First-principles data

Task: estimate the r²SCAN result for a neutral Ta-on-Rh antisite defect (TaRh) in Ta4Rh3 [P6/mmm, no. 191] (28-atom cell, Ta-rich).
Answer: formation energy 0.28 eV

Q: What does r²SCAN give for a neutral Mg monovacancy (VMg) (14-fold site) in Sr4Mg3Al [P4/mmm, no. 123] (32-atom cell)?
A: The mean outward shift of the defect site's first shell of neighbours is 0.003 Å and the largest shift of a host atom is 0.181 Å.

Task: estimate the r²SCAN result for Mg2YAg [Cmcm, no. 63].
Answer: lattice constant a 4.439 Å, lattice constant b 10.42 Å and lattice constant c 8.067 Å

Task: estimate the rVV10 result for an ultrathin sheet of Ti2PdS6 [P-1, no. 2] (3 layers).
Answer: cleavage energy 0.47 J/m2